First-principles data

Compound  Space group  Case  Method  Remark  Top optical phonon [cm⁻¹]
CaPt2ZnGa  P4/nmm  -  DFT-PBEsol  without LO-TO splitting  263
ZrRuFePb  F-43m  -  DFT-PBEsol  without LO-TO splitting  207
Rb3AsS4  I-43m  -  r²SCAN+D3(BJ)-ATM  without LO-TO splitting  381
Sr3Ag2Zn2Sb4  P-3m1  -  SOGGA  without LO-TO splitting  183
C8H4Cl2N2  C2/c  at 2 GPa  r²SCAN+D3(BJ)  without LO-TO splitting  3211
pyrochlore Sc2Si2O7  Fd-3m  -  PET-OMat-S (machine-learned potential)  without LO-TO splitting  840
MgSc2ZrO6  R3  -  DFT-PBEsol  without LO-TO splitting  654
WIr8  I4/mmm  -  DFT (r2SCAN)  without LO-TO splitting  203
Nb5Te2  I4/mmm  -  rVV10  without LO-TO splitting  226
Zr2TaNbGe2  Immm  -  PET-OMAD-S (machine-learned potential)  without LO-TO splitting  254
CuHg2TlSe4  Cm  -  PET-OMAD-S (machine-learned potential)  without LO-TO splitting  186
Ti2VAu  P4/mmm  -  DFT-PBEsol  without LO-TO splitting  284
Cr2CoGe  P4/mmm  -  HSE03  without LO-TO splitting  332
Au2CdZn  I4/mmm  -  DFT-PBEsol  without LO-TO splitting  155
C8H12O4  P-1  -  rVV10  without LO-TO splitting  3468
Sr2CaTl2As4  C2/m  -  PET-MAD-S 1.6 (machine-learned potential)  without LO-TO splitting  178
Zr6PtSn  Pm-3  -  DFT-PBEsol  without LO-TO splitting  252
In6MoO12  R-3  -  DFT-PBEsol  without LO-TO splitting  765
MgGeIn2O5  P3m1  -  rev-vdW-DF2  without LO-TO splitting  496
CrFe2Al  F-43m  -  DFT-PBEsol  doubtful; without LO-TO splitting  390
ZnHgSe2  P-4m2  -  Stillinger-Weber (force field)  without LO-TO splitting  320
In4Al3As6Sb  R3m  -  PET-OMAD-S (machine-learned potential)  without LO-TO splitting  355
ZnTlGaSe2Te2  C2  -  DFT-PBEsol  without LO-TO splitting  236
Zr2PtS4Se2  Cm  -  PET-MAD-S 1.6+D3(BJ) (machine-learned potential)  without LO-TO splitting  345
K2TlInSb2  Cm  -  DFT-PBEsol  without LO-TO splitting  150
CaCuAs  P-6m2  -  DFT (LDA)  without LO-TO splitting  257
ScB4N5  I-4  -  DFT (r2SCAN)  without LO-TO splitting  1031
Ag2CuIn2  C2/m  -  PET-OMat-S (machine-learned potential)  without LO-TO splitting  170
RbCuGe2  P4_2/mmc  -  AM05  without LO-TO splitting  424
Ag5Pd3  Amm2  -  PET-OMat-S (machine-learned potential)  without LO-TO splitting  182
InFeIr2  Fm-3m  -  PET-OMat-S (machine-learned potential)  without LO-TO splitting  196
UV2  Fd-3m  +4.5% uniaxial strain along [001]  MACE-MPA-0 (machine-learned potential)  without LO-TO splitting  227